Computed values

Crystal; Space group; System; Method; Remark; Result
Fe4Ni2C; Fd-3m; -; PBE; -; volume per atom 10.5 Å³ per atom
ScInAl2O6; P-3m1; at 9 GPa; PET-MAD-S 1.6 (machine-learned potential); -; volume per atom 10.2 Å³ per atom
NaAgCl2; P-3m1; under biaxial strain of -1.5% in the (0001) plane; LDA; doubtful; directionally averaged hole effective mass (harmonic mean) 1.227 m₀
HfTiN2; Pmmn; -; PBE; -; DOS within ~0.2 eV of EF 0.378 states/eV per atom